r2SCAN+rVV10 gives Y₃SbTe₂ (space group P3̄m1) a ΔE_f of -1.53 eV/atom.